Calculated properties

Bi$_2$In$_2$Se$_5$ (space group P$\bar{3}$m1, #164) by r2SCAN+rVV10 → ρ 7.09 g/cm3, energy relative to competing phases 59 meV per atom, energy of cohesion 3.14 eV per atom, total DOS at the Fermi energy 0.16 per eV per atom
Y3Ag2 (space group P4/mbm), no spin by r2SCAN meta-GGA → ρ 6.13 g/cm3, energy of cohesion 3.83 eV per atom, total DOS at the Fermi energy 1.638 per eV per atom